Calculated properties

Calculations on interstitial Co in monoclinic HfO2 (P21/c) (charge 0, spin 1/2, about C1 symmetry, nucleus: Hf with 7 O at 2.10 to 2.26 Å and 1 Co at 2.75 Å, 2.75 Å from the atom with the most spin) with PBEsol on HSE06 geometries yield an integrated spin magnetization in the atom's Voronoi volume of -0.036 electrons.
Calculations on gaseous RuCp(allyl)(CO) (name: (allyl)(carbonyl)(cyclopentadienyl)ruthenium) with r²SCAN-D4//ωB97X-D3(BJ) (remark: not checked against measurements; the ion is at best metastable) yield an AEA (anion rearranges) of 0.00 eV and a vertical electron detachment energy of the rearranged anion of 1.91 eV.
With rev-vdW-DF2, we obtain for loss of one H atom from adsorbed SiH3CH2CHCH2 to the surface, forming SiH2CH2CHCH2* and H*, on Si-terminated NiSi2(111) (remark: not checked against measurements) a ΔEr (each adsorbed species calculated separately) of -0.65 eV.
With transition-state theory on optB88-vdW//r²SCAN+rVV10, we obtain for methoxo(methyl)bis(methylcyclopentadienyl)hafnium adsorbed on a full inhibitor layer of pyridine (bound by pyridine → pyridine*; 2.5 per nm²) on pristine Ru(0001) (1.57 nm² supercell, gas pressure 10 Pa) (remark: not checked against measurements; with estimated vibrations) a base-10 logarithm of the equilibrium fractional coverage of the intact adsorbate at 250 °C, without reactions of -5.7.